Simulation summary

PBEsol on HSE06 geometries predicts that a Fe_Si center in silicon-I (charge +1, spin 3/2, about Cs symmetry, nucleus: Si with 4 Si at 2.36 to 2.38 Å, 3.8 Å from the atom with the most spin, mean of 2 alike) (remark: not fully relaxed; another electronic state than HSE06's; may be spin-contaminated; not a gapped ground state in this method; sensitive to the k-mesh) has a N↑ − N↓ in the atom's Voronoi cell of 0.007 electrons.